When (CH3)3SiN(CH3)2 adsorbed on bare Rh(111) (associative (non-dissociative) adsorption at 1.01 nm⁻²) is calculated with r²SCAN+rVV10, the shortest bond from adsorbate N to surface Rh is 2.25 Å, the largest Si-N bond length change upon adsorption is 0.094 Å, the largest C-N bond length change upon adsorption is 0.032 Å and the largest Si-C bond length change upon adsorption is -0.019 Å.